Within r²SCAN, K2SrZn2SeS3 (Cm) is found to have a mixing enthalpy with respect to C2/m K₂SrZn₂S₄ and C2/m K₂SrZn₂Se₄ of -3.203 meV atom⁻¹.